HSEsol predicts that Sc₁₅Mo₈ReO₄₈ (Fmm2, no. 42) has a ΔE_f of -2.89 eV atom⁻¹.